Computed values

PBEsol on HSE06 geometries predicts that the F_O-F_O complex in MgO (charge +1, spin 1/2, about D2h symmetry, nucleus: Mg with 5 O at 2.04 to 2.10 Å and 1 F at 2.19 Å, 3.09 Å from the atom with the most spin, mean of 4 alike) (remark: this charge is never the stable one) has a CQ(²⁵Mg) of 5.25 MHz and a N↑ − N↓ in the atom's Voronoi cell of 0.018 electrons. r2SCAN on HSE06 geometries gives the C_Si-Mg_Si complex in 4H-SiC (4H polytype, charge -1, spin 1/2, on the quasi-cubic site of Si and the quasi-cubic site of Si, about C1 symmetry, nucleus: Mg with 4 C at 2.07 to 2.26 Å, part of the defect, 2.26 Å from the atom with the most spin) a CQ(²⁵Mg) of 17.5 MHz and a N↑ − N↓ in the atom's Voronoi cell of 0.055 electrons.